Q: What does DFT-r2SCAN give for Fe–Co–Ti–B glass (63 at.% Fe, 13 at.% Co, 10 at.% Ti and 14 at.% B) (remark: a learned potential made the glass)?
A: The dens. is 7.22 g/cm³.

Task: estimate the r²SCAN+rVV10 result for amorphous silicon titanium hafnium oxide (Ti/(Si+Ti+Hf) = 0.38, Hf/(Si+Ti+Hf) = 0.24) (remark: a learned potential made the glass).
Answer: mass density ρ$_m$ 4.559 g/cm³, E-modulus 109.262 GPa, mean cation coordination number 5.010, average bond length d$_{avg}$ 1.882 Å and energy of formation -3.239 eV atom⁻¹

Task: estimate the r²SCAN+rVV10 result for amorphous Al71Mg29 oxide (remark: a learned potential made the glass).
Answer: mass density ρ$_m$ 3.106 g/cm³, E-modulus 150.115 GPa, mean cation coordination number 4.609, average bond length d$_{avg}$ 1.871 Å and energy of formation -3.157 eV atom⁻¹

Q: What does r²SCAN+rVV10 give for amorphous AlZrO$_x$ (Al:Zr = 76:24) (remark: a learned potential made the glass)?
A: The dens. is 3.83 g/cm³.

Task: estimate the r²SCAN+rVV10 result for amorphous Ti33Bi31Ta24La12 oxide (remark: a learned potential made the glass).
Answer: dens. 7.06 g/cm³

Task: estimate the r²SCAN+rVV10 result for amorphous germanium-phosphorus-selenium (30 at.% Ge, 10 at.% P and 60 at.% Se) (remark: a learned potential made the glass).
Answer: dens. 4.09 g/cm³

Q: What does r²SCAN+rVV10 give for amorphous Sb–Se–S (39 at.% Sb, 27 at.% Se and 34 at.% S) (remark: a learned potential made the glass)?
A: The dens. is 4.63 g/cm³.

Q: What does r²SCAN+rVV10 give for amorphous Nb$_{0.53}$Ba$_{0.27}$Si$_{0.2}$O$_x$ (remark: a learned potential made the glass)?
A: The dens. is 4.42 g/cm³.